Simulation summary

Calculations on Zr substituting for Hf in HfPd3 [Pm-3m] (1 in 8) with MACE-MPA-0 (machine-learned potential) yield an energy of substitution of 0.31 eV.
With HSE06, we obtain for Ga3RhCa3Ge2 [P-62m] (remark: doubtful: it includes the strain energy of another functional's geometry) a formation energy of -0.64 eV atom⁻¹.
With PBEsol, we obtain for the (110) surface of Pd8ZnIn2 [C2/m] (3.9 Å film) a vacuum work function of 4.71 eV.
Calculations on a (001) slab of Y4Ge2N [I4/mmm] (15.1 Å film) with HSE06 (remark: doubtful: it includes the strain energy of another functional's geometry) yield a surface energy of 0.85 J/m2.